Calculated properties

r2SCAN+rVV10 gives the reaction O-H* + ZrBr4 → O-ZrBr3* + HBr (first ligand exchange) on hydroxylated monoclinic HfO2(-111), with 2.3 terminal OH and 2.3 bridging OH per nm² (1.31 nm² cell) (remark: other bonds change too) a TS bond length of the new H-Br bond of 1.53 Å, a TS bond length of the new Zr-O bond of 2.22 Å, a TS bond length of the scissile O-H bond of 1.54 Å and a TS bond length of the scissile Zr-Br bond of 3.56 Å.